formula  case  method  remark  Bader atomic charge Q(Xe) [e]  max. atomic displ. (host atoms) [angstrom]  strain energy of the glass network [eV]
amorphous TiSi2O6 network  one Xe atom, lowest-energy interstitial site of one cell, centre 3.06 Å from the nearest pristine host atom, shortest contact with the host Xe···O 3.22 Å, static configuration  r2SCAN+rVV10  a learned potential made the glass  0.04  0.17  0.05